Simulation summary

Task: estimate the rev-vdW-DF2 result for SiH3N(CH3)2 adsorbed on Si-terminated MnP-type RhSi(011) (axes b < a < c) precovered with 3.8 N(CH3)2 per nm² (cell cross-section 1.58 nm^2) (remark: an adsorbed state may be short-lived; it may split as it lands).
Answer: C-N bond length within the adsorbate 1.46 Å, N-Si bond length within the adsorbate 1.73 Å and longest Si-H bond length within the adsorbate 1.50 Å